Calculated properties

tetragonal ordered Cr₂In₀.₅Ga₀.₅ (#129); PET-OMat-S (machine-learned potential); elastic constant C44: 89.15 GPa; Poisson's ratio (Hill average): 0.229; longitudinal speed of sound in a polycrystal: 5.271 km/s; transverse speed of sound in a polycrystal: 3.126 km/s; elastic Debye temperature: 430.5 K
rhombohedral Li₂CaMgI₆ (#146); SevenNet-l3i5 (machine-learned potential); elastic constant C44: 8.92 GPa; Poisson's ratio (Hill average): 0.322; longitudinal speed of sound in a polycrystal: 2.810 km/s; transverse speed of sound in a polycrystal: 1.440 km/s; elastic Debye temperature: 148.1 K
tetragonal ZrPt₆Ag (#123), ε_biax = -2.4% in the (001) plane; DFT (r2SCAN); lattice constant a: 3.903 Å; lattice constant c: 8.232 Å; density: 18.13 g/cm³; mean distance to the nearest neighbour: 2.760 Å; shortest distance from Pt to its first shell of neighbours: 2.760 Å; longest distance from Pt to its first shell of neighbours: 2.851 Å
cubic CaIn (#221); rSCAN; volume: 28 Å³ per atom
orthorhombic Ta₅VRhSb (#25); rev-vdW-DF2; density of states within about 0.2 eV of the Fermi level: 1.313 states/eV per atom; spin polarisation near the Fermi level: 5.18 %; largest spin moment on one atom: 0.352 μB
monoclinic Mg₂ScMoO₆ (#12); DFT (PBEsol); reflectance at 589 nm: 17.99 %; refractive index at 589 nm: 2.473; extinction coefficient at 589 nm: 0.013; refractive index at 193 nm: 2.086; extinction coefficient at 193 nm: 0.939
tetragonal W₈Pt (#139); DFT (r2SCAN); formation energy: 0.1 eV per atom
ScTl3C3 (P63/mmc); PET-OMat-S (machine-learned potential); lowest optical phonon at the zone centre (negative if imaginary): -160.1 cm⁻¹